Simulation summary

Q: What does PBEsol give for polar orthorhombic (Pca21) HfO2 (clamped to the polar phase's (001) plane at +2% biaxial strain, in its own lowest orientation) (remark: not checked against measurements)?
A: The relative energy (polar Pca2_1 film = 0) is -11.8 meV per formula unit.